Computed values

formula, space group, case, functional, remark, result
HCHO adsorbed on the Rh(111) surface with 1.9 preadsorbed Cp ligands per nm², -, A = 1.57 nm², rev-vdW-DF2, this method missed its lab check on clean surfaces, "adsorption energy, with more negative values meaning stronger binding -1.13 eV"
cobalt (Co), P63/mmc, "freestanding NW (wire axis ∥ [0001], D = 1.34 nm), 54-atom repeat unit", RPBE on rescaled PBEsol geometries, not checked against measurements, energy per atom relative to the bulk crystal at 0 K 0.437 eV atom⁻¹; excess energy normalized by the nominal surface area at 0 K 2.16 J m⁻²
"2H-MoSe2:Te (P63/mmc, [Te] = 6.7×10²⁰ cm⁻³, 2.08% of Se sites)", -, "layered crystal in bulk form, neutral dopant superlattice, r2SCAN+rVV10 cell parameters of the undoped host, SOC excluded", HSE06 on r²SCAN+rVV10 geometries, not checked against measurements, "dopant-induced VB edge shift (host-core reference) 0.004 eV; spectral weight retained by the valence band edge 100 %; tellurium character of the valence band edge 0.7 %; shift of the conduction band minimum on doping, referenced to the host atomic cores -0.018 eV; unfolded spectral weight of the conduction band minimum 96 %; Te contribution to the conduction band minimum 1.3 %"
Ni(iPr-amd)2* → Ni(CH3CH(CH3)NC(CH3)NC(CH3)CH3)(iPr-amd)* + H* on Al/Ni-terminated NiAl(110) in the presence of 3.0 preadsorbed C2H5 per nm², -, "1.64 nm² cell, iPr-amd: N,N'-diisopropylacetamidinate", optB88-vdW//rev-vdW-DF2, the same calculation in rev-vdW-DF2 missed its lab check on clean surfaces' barriers, forward activation barrier from the adsorbed reactant 1.20 eV; saddle-point energy with respect to the gaseous reactant -0.67 eV
"(-111)-oriented monoclinic HfO2 with a hydroxylated surface holding 2.3 terminal OH, 2.3 bridged OH and 2.3 H2O per square nanometre", -, "C atom (bonded to H and 2 C) of intact adsorbed acetylacetone (enol), θ = 0.76 nm⁻²", r²SCAN on r²SCAN+rVV10 geometries, "at best metastable, as a reacted form is lower", ground-state QTAIM charge of C 0.19 e; Bader charge of C with the core hole (hole charge included) -1.26 e; core-hole-induced increase in the adsorbate's Bader electron count (overestimates CT) 0.12
H-terminated Si(110) with an additional 9.6 H per nm², -, "recoil ejection of H from the surface, 1.25 nm² slab at 0 K, outermost H launched along the outward normal, 1 bond to substrate Si", r²SCAN molecular dynamics, this method missed its lab check on differences between elements' cohesive energies, min. recoil energy required for ejection 3.83 eV; threshold recoil energy divided by the unrelaxed removal energy 1.03
bare α-Al2O3(1-102) slab, -, "ordered monolayer of the alcohol C12H26O (R-OH → RO* + H*, R = dodecyl, H* on a surface anion), packing density 2.74 molecules/nm², 2 per supercell", BEEF-vdW on rev-vdW-DF2 geometries, not checked against measurements, monolayer formation energy per molecule from the uncoated substrate and the vapor (negative values favorable) -2.09 eV
zirconium disilicide (ZrSi2), Cmcm, "mode I cleavage on (010), C49 phase (c < a < b setting), cleaved across a 1.53 Å interplanar gap, Si-terminated on both faces", r²SCAN+rVV10 on r²SCAN geometries, not checked against measurements, "rigid W_sep (both faces together, unrelaxed) 4.34 J m⁻²; ideal cleavage strength (rigid separation, estimated at the opening where the r2SCAN stress peaks) 30.0 GPa"
monoclinic ZrO2, P21/c, "La on Zr's site next to Ta on Zr's site, charge +1, spin 1/2, about C1 symmetry, nucleus: Ta with 7 O at 1.90 to 2.33 Å, part of the defect, 2.12 Å from the atom with the most spin", PBEsol on HSE06 geometries, "a lower, rearranged state exists", integrated spin magnetization in the atom's Voronoi volume -0.014 electrons
RhSi, Pnma, "Mo migration by the vacancy mechanism, on Rh's site, paired with a vacancy of Rh, axes b < a < c, rich limits set by the pure elements or spontaneous vacancies, ignoring other compounds", optB86b-vdW on r²SCAN geometries, the same calculation in r2SCAN missed its lab check; an upper bound; diffusion in real samples may be far faster, Q with thermal equilibrium vacancies (Rh-rich limit) 5.14 eV; Q with thermal equilibrium vacancies (Si-rich limit) 3.57 eV
amorphous SiO2 with a surface OH density of 4.1 nm⁻², -, "band of the Si-O stretch of OH bonded to Si (the 2nd highest in wavenumber of 3 such; 2 modes per cell) at the reacting site before the step O-H* + O-SiMe2(NMe2)* → (O)2SiMe2* + HNMe2 (earlier: SiMe2(NMe2)2 binds at O-H and loses NMe2 as HNMe2), simulation cell of 1.5 nm²", rev-vdW-DF2, "not checked against measurements; one small patch, and a learned potential made the glass", surface-normal component of the infrared intensity per cell 120 km/mol
adsorbate-free wurtzite-type ZnO(10-10), -, "surface Zn atom (bonded to 3 O, and to C of the adsorbate; 0.3 Å above the adsorbate-free surface's top heavy atom) beside the adsorbed product of the step GaMe3 → GaMe2* + Me*, θ = 0.75 nm⁻²", PBEsol ΔSCF on r²SCAN+rVV10 geometries, "its lab check passed, but had no case like this; the product may have lower forms", ΔEB(Zn 2p3/2) relative to the substrate line -0.19 eV
a-InGaZnO (In:Ga:Zn = 1:3:2), -, "O atom (bonded to 1 In, 1 Ga and 2 Zn; 3.88 Å from the defect) at interstitial H (charge +1; as a hydroxyl; nearest metals Ga at 2.3 Å, Zn at 2.4 Å, Zn at 2.5 Å, Zn at 2.7 Å and Ga at 2.9 Å)", DFT (r2SCAN), such values missed their lab check; a learned potential made the glass; includes a lasting rearrangement of the glass, nuclear quadrupole coupling constant C_Q of ¹⁷O -2.82 MHz; EFG tensor asymmetry 0.43
N at the Σ3 (110) twist grain boundary in bcc W, -, "interstitial, 4.69 solute atoms per nm²", PBEsol+SOC + Landauer transport, the same calculation in r2SCAN missed its lab check on pure metals' clean boundaries; the functionals differ widely on the added resistance; may not be converged, solute-induced increase in specific grain boundary resistance 0.020 fΩ m²; specific resistance (resistance × area) 1.66 fΩ m²; mean reflection coefficient for electrons 55.5 %; area-normalized Landauer conductance 0.3339 ×10¹⁵ S/m²
Pt interstitial in a-Si3N4, -, "charge state +2, EF at midgap, averaged over the lowest-energy site of each cell", PBEsol on r²SCAN geometries, not checked against measurements; a learned potential made the glass; the guest binds to a flaw of the glass in some cells, E_sol (ref. bulk Pt) 3.14 eV; solution energy relative to a free Pt atom -3.28 eV
gaseous Mo(CO)(PMe3), -, name: carbonyl(trimethylphosphine)molybdenum, G0W0@ωB97X-D3(BJ)//ωB97X-D3(BJ), not checked against measurements, "EB of occupied level 7 (numbered from the HOMO, degenerate levels grouped) 9.9 eV; EB of occupied level 8 (numbered from the HOMO, degenerate levels grouped) 10.2 eV; EB of occupied level 9 (numbered from the HOMO, degenerate levels grouped) 11.9 eV; EB of occupied level 10 (numbered from the HOMO, degenerate levels grouped) 12.5 eV; EB of occupied level 11 (numbered from the HOMO, degenerate levels grouped) 13.8 eV; EB of occupied level 12 (numbered from the HOMO, degenerate levels grouped) 14.2 eV"
Hf(NMe2)4 adsorbed on bare 4H-SiC(11-20), -, "coverage 0.93 per nm², intact", r²SCAN+rVV10, "partly dissociated, with a bond stretched by over 18%", shortest bond length between an Hf atom of the adsorbate and an C atom of the surface 2.18 Å; shortest bond length between an N atom of the adsorbate and an Si atom of the surface 1.85 Å; largest change in Hf-N bond length on adsorption 0.397 Å; largest change in C-N bond length on adsorption 0.049 Å; largest change in C-H bond length on adsorption -0.014 Å
gaseous NbO(OMe)2, -, name: dimethoxooxoniobium, binary-encounter-Bethe (BEB) theory on G0W0 levels//ωB97X-D3(BJ), not checked against measurements, "kiz (Maxwellian, Te = 2 eV) 5.3e-16 m³/s; kiz (Maxwellian, Te = 3 eV) 3.7e-15 m³/s; kiz (Maxwellian, Te = 5 eV) 2.2e-14 m³/s; kiz (Maxwellian, Te = 10 eV) 1.1e-13 m³/s"
an interstitial O2 molecule in amorphous InGaZnO4 of low density (4.75 g/cm³), -, "at a site beside a void where it rests at charge 0 as a triplet O2 molecule, with O bonded to Zn at 2.42 Å, and O bonded to no metal, Fermi level at the conduction band minimum, against O2 gas", DFT (r2SCAN), "a learned potential made the glass; not checked against measurements, and a related check on crystals missed; without dispersion; one site in one model", ΔEf (charge 0) -0.20 eV; ΔEf (charge -2) -0.65 eV
"NH3(ads) → NH2(ads) + H(ads) on Ru(0001) with 1.3 nm⁻² of preadsorbed 1,5-cyclooctadiene", -, "1.59 nm² cell, cod: 1,5-cyclooctadiene", r²SCAN+rVV10//rev-vdW-DF2, the same calculation in rev-vdW-DF2 missed its lab check on clean surfaces' barriers; any barrier to entering the layer is left out, saddle-point energy with respect to the gaseous reactant 0.22 eV
vapor-phase conversion of HfHI3 and BH3 into HfH2I2 and BH2I by exchange of ligands, -, -, r²SCAN-D4//ωB97X-D3(BJ), not checked against measurements, ΔrH(298 K) 123.7 kJ/mol
CuAu-type In0.5Ga0.5As, -, "arsenic on the gallium site (AsGa), M_tot = 0 μ_B at q = +2, M_tot = 1 μ_B at q = +1", DFT (r2SCAN), this method missed its lab check, (2+/+) thermodynamic transition level above the valence band edge 0.01 eV; (2+/+) thermodynamic transition level below the conduction band edge 0.29 eV
adsorbed CHCCHC → adsorbed CCHCC + adsorbed H on θ-CuAl2(101) with Al/Cu termination, -, -, optB88-vdW//rev-vdW-DF2, not checked against measurements, ΔE_rxn (species adsorbed separately) 0.42 eV
a-InGaZnO (In:Ga:Zn = 5:1:3), -, "O atom (neighbours Zn at 2.02 Å (which has 4 O), In at 2.04 Å (4 O), Zn at 2.13 Å (4 O), In at 2.23 Å (6 O); 2.51 Å from the defect) at an O vacancy (charge +2; the missing O was bonded to 2 In and 2 Zn; nearest metals In at 2.1 Å, Zn at 2.2 Å, In at 2.6 Å, Zn at 2.8 Å and In at 3.4 Å)", r²SCAN ΔSCF, "not checked against measurements; a learned potential made the glass; without the cell's charged background, about 0.2 eV higher per unit of positive charge", ΔBE(O 1s) relative to the O mean in the defect-free film 0.68 eV
gas-phase abstraction Mo((CH3)3CN)2(N(CH3)2)2 + H → Mo((CH3)3CN)2(CH3NCH2)(N(CH3)2) + H2, -, -, r²SCAN-D4//ωB97X-D3(BJ), the same calculation in ωB97M-V missed its lab check on transition metals' reaction enthalpies, ΔrH(298 K) -80.4 kJ/mol
free-standing rutile (P42/mnm) SnO2(110) slab with 6 cation layers, -, "pristine surface, (2×1) cell", r²SCAN on r²SCAN+rVV10 geometries, not checked against measurements, surface energy γ (mean of both faces) 1.33 J m⁻²; total energy minus that of the bulk rutile (P42/mnm) phase 296.4 meV per cation; absolute difference in E_vac between the top and bottom surfaces 0.00 eV
hydrolysis of the Ge–Si bond in the SiGe cluster model Ge(SiH3)(OH)2-SiH3 by H2O in aqueous solution, -, "in neat water with 2 additional explicit waters, direct route without adduct formation", r²SCAN-D4/SMD//B3LYP-D4, "this method missed its lab check; in ωB97M-V/SMD it lies below a neighboring minimum, so is no barrier from that side", Gibbs free energy of TS2 (2 H transfers) relative to the separated reactants at 25 °C 137.6 kJ/mol
β-silicon nitride, P63/m, "interstitial gold atom (Au_i), defect charge +1, conc. 1E20 cm-3, temp. 300 K, relaxation-time approx., w/o free-carrier scattering", PBEsol (partly with r²SCAN force constants) + T-matrix and Boltzmann transport, the same calculation in r2SCAN missed its lab check on dopants that give free carriers; the defect's scattering is probably a little low; this method makes the pure crystal's conductivity far too high, cut-off frequency below which phonon modes account for 50% of the lattice heat conduction 6.2 THz; mean free path below which phonons carry 50% of the heat 87 nm
CHCO adsorbed on the Al/Ru-terminated RuAl(110) surface, -, -, rev-vdW-DF2, this method missed its lab check, "reaction energy to form it from the gases CH4, H2O and H2 2.34 eV"
wurtzite BeO, P63mc, interstitial Fe, DD-RSH-CAM, a lower state may be missing; the guest may have taken a host atom's site; this method missed its lab check on levels, "ZPL position for hole capture by a center of charge +1 6.47 eV; reorganization energy for hole capture by the q = +1 defect 1.37 eV; mean phonon energy of the q → q + 1 hole-capture transition with q = +1 107 meV; HR factor S, lower limit (h⁺ capture, charge state +1) 12.8; classical hole capture barrier (q = +1) 4.73 eV; emission peak energy for radiative hole capture in charge state +1 5.10 eV"
"SiH3SiHSiH3 on IrSi(011) (axes b < a < c), Si termination, precovered with 8.9 Cl per nm²", -, A = 1.57 nm², r²SCAN+rVV10//rev-vdW-DF2, "the same calculation in rev-vdW-DF2 missed its lab check on clean surfaces; the layer rearranges into a higher form than its reference, and a lower one may exist; an adsorbate has partly split; an adsorbed state may be short-lived", shift in adsorption energy vs. the clean surface (positive if weaker) 1.87 eV
amorphous Ga-Zn-O with Ga:Zn = 1:2, -, "O atom (bonded to 1 Ga and 3 Zn at 1.90 to 2.10 Å), pristine, quenched model 6", LAK on r²SCAN geometries, such values missed their lab check; a learned potential made the glass, nuclear quadrupole coupling constant C_Q of ¹⁷O -2.82 MHz